crystal, space group, case, functional, remark, result
cubic boron nitride (BN), "F-43m, No. 216", "La_B, electrically neutral", PBEsol, "from a small supercell, whose images affect the defect strongly", La–N distance to the 4 nearest N neighbors 2.03 Å; force constant k of the La–N stretch (4 nearest N atoms) 23.0 eV/Å²
beta-silicon nitride, "P6_3/m, No. 176", "La_Si, -1 charge state, La relaxes to an interstitial-like position next to the vacated site", HSE06, its small supercell probably lowers the symmetry, closest La···N contact distance among N atoms adjacent to La or to its site before relaxation 2.28 Å; longitudinal spring constant between lanthanum and its nearest nitrogen atom among the neighbors of its relaxed and initial positions 7.7 eV/Å²; interatomic distance from La to each of its 2nd to 3rd nearest N among the neighbours of La and of its original site 2.38 Å; La–N stretching force constant for the 2nd to 3rd nearest N atoms among the neighbors of La and of its initial site 4.5 eV/Å²; d(La–N) for the 4th closest N atom among the neighbours of La and of its initial site 2.50 Å; radial force constant for the 4th shortest La–N contact (counting N atoms neighbouring La or its unrelaxed site) 3.2 eV/Å²